Calculated properties

Crystal  Space group  System  Method  Result
LuUO₄  No. 127  gap: HSE06, wavelength: 589, thickness: 500  r2SCAN with independent particles and HSE06's gap, at long wavelengths  long-wave refractive index by independent particles 2.21; long-wave birefringence by independent particles 0.110
Sr2BiH  P4/mmm  -  DFT (r2SCAN)  net moment 0.00 μB/atom
Sr₃Re₂O₇  No. 139  -  r2SCAN linear response, Monte Carlo  Néel temperature by linear response 840 K
SrLuCuSe₃  No. 63  -  hybrid DFT (HSE06)  calculated least direct gap 2.17 eV
ReBrCl₃  No. 71  -  r2SCAN+rVV10  net moment 0.00 μB/atom
CoTiAs2O6  R3  -  r2SCAN+U  energy of formation -1.92 eV/atom
TiFePt₂  No. 123  -  DFT (r2SCAN)  volume 14.4 Å³/atom
L10 VIr  P4/mmm  -  DFT-PBE  net moment 0.00 μB/atom